Calculated properties

[GGA-PBE] Ge9Si in R3m, #160, (10-10) in-plane biaxial strain of +3%: lattice strain Δd/d0 of the (10-10) planes = -1.354 %
[GGA-PBEsol] PdAu in R-3m, #166, (10-10) in-plane biaxial strain of +1.5%: lattice strain Δd/d0 of the (10-10) planes = -1.647 %
[GGA-PBEsol] K4AlTaCl12 in R-3m, +2.4% biaxial strain in the (10-10) plane: lattice strain Δd/d0 of the (10-10) planes = -1.280 %
[GGA-PBE] Sc4InN5 in R-3m, #166, (10-10) in-plane biaxial strain of -0.75%: lattice strain Δd/d0 of the (10-10) planes = 0.383 %